Calculations on LaInSb₂ (space group P4/mmm, no. 123) with r2SCAN+rVV10 yield a calculated band gap with spin-orbit coupling of 0.00 eV.
Calculations on PtCu₅Zn₆ (space group Immm, no. 71) with DFT-r2SCAN yield a calculated band gap with spin-orbit coupling of 0.00 eV.
With DFT-HSE06, we obtain for YSbSe (space group I4/mmm) a calculated band gap with spin-orbit coupling of 0.00 eV.
With DFT-HSE06, we obtain for Y₈Ge₃CTe₄ (space group R3̄m, no. 166) a calculated band gap with spin-orbit coupling of 0.00 eV.
With DFT-HSE06, we obtain for Cs₂TeCl (space group Cmcm, no. 63) a calculated band gap with spin-orbit coupling of 0.00 eV.
Calculations on Mg₇Bi₃N₂ (space group Cmmm, no. 65) with r2SCAN+rVV10 yield a calculated band gap with spin-orbit coupling of 0.00 eV.
With DFT-HSE06, we obtain for Y₆CTe₃Se₂ (space group C2/m, no. 12) a calculated band gap with spin-orbit coupling of 0.00 eV.
Calculations on SrBi₅O₉ (space group P1, no. 1) with r2SCAN+rVV10 yield a calculated band gap with spin-orbit coupling of 0.00 eV.